DFT results

With r2SCAN, we obtain for Sb at the Σ17 (530)/[001] STGB of body-centered cubic Mo (Mo substitutional site, 2.6 Å off the boundary plane, 1 solute/0.87 nm²) (remark: this method missed its lab check) a segregation energy relative to a substitutional site in bulk Mo (negative = favorable segregation) of -0.16 eV. Calculations on a surface O atom (bonded to 2 H and Hf; donating an H bond to Cl, donating an H bond to O; 0.3 Å below the adsorbate-free surface's top heavy atom) beside reacted Si2Cl6 (split into Cl4Si2 (on O) and 2 × Cl (on Hf)) on hydroxylated m-HfO$_{2}$(-111) with 2.3 terminal OH, 2.3 bridging OH and 2.3 H$_{2}$O per nm² (θ = 0.76 nm⁻²) with PBEsol ΔSCF on r²SCAN+rVV10 geometries (remark: its lab check passed, but had no case like this; other products may be lower) yield an O 1s core ionization energy (relative to the vacuum level of the surface with no adsorbate, calibrated using one experimental peak) of 538.48 eV and a ΔE$_{B}$(O 1s) relative to the substrate line of 3.59 eV.